First-principles data

With HSE06, we obtain for Sr2P (I41/amd) a calculated VBM–CBM gap of 0.00 eV. Calculations on AgF₆PtRb (P312, No. 149) with r2SCAN-L yield a calculated VBM–CBM gap of 2.17 eV.